First-principles data

* thallium cadmium trichloride [Pnma]: r²SCAN+rVV10 crystallographic density D_x 5.31 g cm⁻³, energy relative to competing phases 26 meV atom⁻¹, cohesive energy per atom 2.88 eV/atom [experimental value: TlCdCl3 (phase not stated): density = 5.31 g/cm³]